Within rev-vdW-DF2 on r²SCAN+rVV10 geometries, Mo single atom + V_Se(top) in free-standing InSe monolayer (remark: not checked against measurements; the highest hop lies on one face, not in the crossing; leaving the opening costs more) is found to have a trans-sheet penetration energy barrier measured from the deepest adsorption or binding site of 3.21 eV.